{"compound": "CuAu2Fe", "space_group": "P4/mmm", "method": "PBEsol+DMFT", "maximum PM-phase persistent d-shell moment [Bohr magnetons]": 2.677, "max. d-shell μ_inst [Bohr magnetons]": 2.802}
{"compound": "Al5InAsSb5", "space_group": "P3m1", "system": "at 6 gigapascals", "method": "HSE06 hybrid DFT", "remark": "without LO-TO splitting", "ω_max(Γ) [cm⁻¹]": 398}
{"compound": "TaHf2C2", "space_group": "R-3m", "system": "lattice fixed to that of Hf2ZrC2", "method": "DFT (PBEsol)", "electronic DOS in a window of about ±0.2 eV centered on the Fermi energy [states/eV per atom]": 0.696, "Drude plasma energy ħω_p averaged over directions [eV]": 3.835, "bare in-plane plasma frequency ω_p,ab [eV]": 3.924, "unscreened plasma frequency along c [eV]": 3.652, "directionally averaged resistivity–mean free path product [10⁻¹⁶ Ω m²]": 11.51, "ρλ perpendicular to the c-axis [10⁻¹⁶ Ω m²]": 10.31}
{"compound": "AlIrMo4Nb2", "space_group": "Pm", "method": "DFT-LDA", "electronic DOS in a window of about ±0.2 eV centered on the Fermi energy [states/eV per atom]": 1.167}
{"compound": "AlGaIn2N4", "space_group": "R3m", "method": "PBE0+SOC", "theoretical energy band gap [eV]": 2.3}
{"compound": "NbS2IBr", "space_group": "P-1", "method": "r2SCAN+SOC", "remark": "doubtful: it includes the strain energy of another functional's geometry", "formation energy per atom [eV/atom]": -1.0}
{"compound": "In3AsS3", "space_group": "Cm", "system": "+3% strain applied along the [001] axis", "method": "HSE06 hybrid DFT", "theoretical energy band gap [eV]": 1.0}
{"compound": "Ga2Ti6C", "space_group": "P-62m", "method": "DFT-LDA", "electronic DOS in a window of about ±0.2 eV centered on the Fermi energy [states/eV per atom]": 0.825}
{"compound": "AlPt2La", "space_group": "R-3m", "method": "r2SCAN+SOC", "electronic DOS in a window of about ±0.2 eV centered on the Fermi energy [states/eV per atom]": 0.507, "average Fermi velocity [10⁵ m/s]": 5.124}
{"compound": "WZr2Ge2Si4", "space_group": "C222", "system": "lattice fixed to that of Ta2WGe2Si4", "method": "DFT (PBEsol)", "electronic DOS in a window of about ±0.2 eV centered on the Fermi energy [states/eV per atom]": 0.226}
{"compound": "Al7P4As3", "space_group": "R3m", "method": "r2SCAN meta-GGA", "unit-cell parameter a [Å]": 3.934, "c lattice constant [Å]": 67.45, "calculated density [g/cm³]": 2.962, "avg. NN distance r_NN [Å]": 2.390}
{"compound": "WV3Ta2", "space_group": "R-3m", "method": "SevenNet-0 (machine-learned potential)", "remark": "without LO-TO splitting", "ω_max(Γ) [cm⁻¹]": 182}
{"compound": "Ba2BO3Br", "space_group": "P321", "method": "DFT-LDA", "mean high-frequency relative permittivity": 3.157, "direction-averaged n(0)": 1.777, "linear birefringence (e-ray index minus o-ray index)": -0.018}
{"compound": "La2SeO5", "space_group": "Aem2", "method": "HSE06+D3(BJ)", "min. optical phonon freq. at Γ (imag. as negative) [cm⁻¹]": -42.57}
{"compound": "CdLi2SiSe2Te2", "space_group": "C2", "method": "SevenNet-0 (machine-learned potential)", "volume [Å³ per atom]": 28}
{"compound": "CaCu2Zn2", "space_group": "I4/mmm", "method": "HSE06 hybrid DFT", "electronic DOS in a window of about ±0.2 eV centered on the Fermi energy [states/eV per atom]": 0.325}